Calculated properties

WMo2SSe5 (#8), 2D slab, 2 layers thick by rev-vdW-DF2 => hole conductivity effective mass (directional harmonic mean) 1.428 m_e
Cs2Mn3Se4 (#72) by HISS (remark: not the ground state) => theoretical widest band gap in the vicinity of the Fermi level 2.893 eV, theoretical ε(lowest unoccupied) − ε(highest occupied) 2.893 eV, highest spin magnetic moment among all atomic sites 4.619 μB
theta-Al2O3, point defect Ge_{Al} (4-fold site), 1 of 24 replaced by DFT-LDA => net spin magnetization integrated over the cell 1 μB, highest spin magnetic moment among all atomic sites 0.157 μB
BaLaZn2Si2 (#164), point defect Rb_{Ba}, 25% Rb doping by r²SCAN => density of states N(E) averaged over approximately E_F ± 0.4 eV 0.398 states/eV per atom
Y2CoNi3Si2Ge2 (#24) by GGA-PBEsol => total magnetic moment per atom 0.05 μ_B/atom
GeBi4Se7 (#164), point defect Te_{Se} (site 1 of 4), 1 of 21 replaced by HSE (remark: doubtful: it includes the strain energy of another functional's geometry) => substitution energy E_sub 0.54 eV
Ba7Al13 (#164), point defect In_{Al} (11-fold site), 1 of 26 replaced by r²SCAN+SOC (remark: doubtful: it includes the strain energy of another functional's geometry) => substitution energy E_sub -0.34 eV
Y3NiIn5 (#189) by GGA-PBEsol => formation enthalpy -0.55 eV/atom
Sr2YRh4Sb3 (#115), neutral point defect Sr_{i}, 30-atom host supercell, chemical potentials taken from the elemental phases by MACE-MPA-0 (machine-learned potential) => E_f 3.04 eV
MnAl2Ge, (001)-oriented film, thickness ≈ 8 Å, indices referred to the ordered cell, Ga substituted for the outermost Al by GGA-PBEsol => density of states N(E) averaged over approximately E_F ± 0.2 eV 0.808 states/eV per atom, spin polarization near E_F -54.61 %, highest spin magnetic moment among all atomic sites 2.080 μB
Hf2ZrTiS8 (#1), point defect As_{S} (site 8 of 8), 1 of 16 replaced by vdW-DF2 (remark: doubtful: it includes the strain energy of another functional's geometry) => substitution energy E_sub 3.00 eV
HgZnS2 (Pmc21), (010) surface, 13.8 Å film by HSE => electron affinity 4.33 eV
K2ZnSi2O6 (#20), point defect P_{O} (site 4 of 4), 1 of 24 replaced by RS-DDH (remark: doubtful) => theoretical widest band gap in the vicinity of the Fermi level 3.894 eV
Sn2SiN4 (#74) by PET-OMAD-S+D3(BJ) (machine-learned potential) => shear modulus (VRH average) 137.6 GPa, Hill-averaged Young's modulus 339.8 GPa, maximum phonon frequency at Γ (simulation cell) 814.8 cm^-1, mixing enthalpy with respect to Fd-3m Si3N4 and Fd-3m Sn3N4 113.8 meV atom⁻¹, Voigt-Reuss-Hill Poisson ratio ν_VRH 0.235, empirical-model Hv 20.78 GPa
KCdAs (#129), (100) facet, thickness t = 6.8 Å by HSE => surface energy σ 0.44 J/m2
Ba2Mg6Sn3 (#189), (10-10) facet, thickness t = 15.1 Å by SevenNet-l3i5 (machine-learned potential) => surface energy σ 0.44 J/m2
Ti2IrPtCu2Al2 (#115), neutral point defect V_{Cu} (site 1 of 2), 32-atom simulation cell by GGA-PBEsol => density of states N(E) averaged over approximately E_F ± 0.4 eV 0.576 states/eV per atom
SnGe2 (#8), point defect As_{Ge} (site 6 of 8), 1 of 24 replaced by r²SCAN+SOC => density of states N(E) averaged over approximately E_F ± 0.4 eV 0.161 states/eV per atom
HNiOCl (#8), point defect Au_{Ni}, 1 of 9 replaced by HISS => theoretical ε(lowest unoccupied) − ε(highest occupied) 2.893 eV, net spin magnetization integrated over the cell 17 μB, highest spin magnetic moment among all atomic sites 1.744 μB
Pd2AgSn (#123), point defect Cd_{Pd} (next to 8 Pd and 4 Sn), 1 of 16 replaced by GGA-PBEsol => substitution energy E_sub 0.60 eV
PdAu2Zn2 (#166) by GGA-PBEsol => density of states N(E) averaged over approximately E_F ± 0.4 eV 0.240 states/eV per atom
Rb5CoTeO2 (#123), point defect Ba_{Rb} (10-fold site), 1 of 20 replaced by GGA-PBEsol => substitution energy E_sub -0.24 eV
Ta3W3Mo2 (Immm), (100) surface, 8.0 Å film by HSE => electron work function 3.98 eV
Mn2AuC (P63/mmc), neutral Au vacancy, 32-atom cell, from the pure elements by r²SCAN => E_f 1.41 eV
PtNi8 (#139), (100) facet, thickness t = 3.7 Å by PBEsol+DMFT => largest screened d-shell local moment in the paramagnetic phase 0.676 μB, maximum instantaneous local moment of a d shell 1.044 μB, mass enhancement factor 3.835
La4O (#221) by mBEEF => formation enthalpy -1.20 eV/atom
Ta2WMoSe8 (P-6m2), Cl substituting for Se (site 2 of 4), 1 in 32 by HSE06+D3(BJ) (remark: doubtful: the cell isn't fully relaxed) => substitution energy E_sub 0.51 eV
TlInSe (#12), (100) facet, thickness t = 16.2 Å by r²SCAN => theoretical E_g 0.00 eV
Be2AlGaSi2N6 (#1) by SCAN (remark: doubtful: it includes the strain energy of another functional's geometry) => formation enthalpy -1.24 eV/atom
Rh3CoGa4 (#123), (110) facet, thickness t = 6.3 Å by HSE (remark: doubtful: it includes the strain energy of another functional's geometry) => surface energy σ 1.43 J/m2
LaTi2Ga4, (100)-oriented film, thickness ≈ 14 Å, indices referred to the ordered cell, In substituted for the outermost Ga by HSE => electron work function 4.15 eV
Ba2Sr2Cu (#123) by HSE => density of states N(E) averaged over approximately E_F ± 0.4 eV 0.902 states/eV per atom